Simulation summary

formula & symmetry & system & functional & remark & result \\
\hline
AgInGeTe4 & I-4 & holes & HSE06 + SOC & - & maximum power factor per unit relaxation time (PF/τ) for Seebeck magnitudes ≥ 100 μV/K at 600 K 18 ×10¹⁰ W/(m K² s) \\
rocksalt neodymium nitride & - & holes & r²SCAN + SOC & The undoped crystal's own electrons and holes change the coefficient by 10 μV/K or more up to 10¹⁹ per cm³ at 300 K, up to 10²⁰ at 600 K and up to 10²⁰ at 900 K, and the second set's often at heavier doping and lower temperature too. Those values, of which some even have their sign reversed, hang on the gap, and on giving electrons and holes the same relaxation time. r2SCAN usually makes a gap too narrow. In the DFT code and without spin-orbit coupling, HSE06 gives these bands a gap of 0.58 eV & (PF/τ)_max (300 K) 31 ×10¹⁰ W/(m K² s); (PF/τ)_max (600 K) 98 ×10¹⁰ W/(m K² s); (PF/τ)_max (900 K) 170 ×10¹⁰ W/(m K² s) \\
β-potassium bismuth sulfide & - & holes & HSE06 + SOC & - & (PF/τ)_max (300 K) 67 ×10¹⁰ W/(m K² s); (PF/τ)_max (600 K) 89 ×10¹⁰ W/(m K² s); (PF/τ)_max (900 K) 92 ×10¹⁰ W/(m K² s) \\
orthorhombic BaCaGa$_{4}$O$_{8}$ & Imm2 & electrons & HSE06 + SOC & - & (PF/τ)_max (300 K) 2.5 ×10¹⁰ W/(m K² s); (PF/τ)_max (600 K) 7.0 ×10¹⁰ W/(m K² s); (PF/τ)_max (900 K) 13 ×10¹⁰ W/(m K² s) \\